crystal & case & functional & remark & atoms-in-molecules (AIM) charge on helium [e] & largest shift in position of a host atom [Å] & strain energy stored in the glass [eV] \\
\hline
bond-switching model of amorphous SiO2 at normal density & one He atom, at the top of the barrier for crossing a ring of 7 Si and 7 O at one periodic cell's bottleneck, centred 2.42 Å from the nearest atom of the undisturbed structure, closest gas–glass contact He–O 2.46 Å & r2SCAN+rVV10 & the glass is a bond-switching model & -0.02 & 0.05 & 0.01 \\
amorphous phase of HfO2 & one He atom, guest stationary in the most stable position of one cell, its centre 2.14 Å from the nearest atom of the empty glass, nearest guest–host pair He–O at 2.25 Å & r2SCAN+rVV10 & a learned potential made the glass & -0.03 & 0.12 & 0.05 \\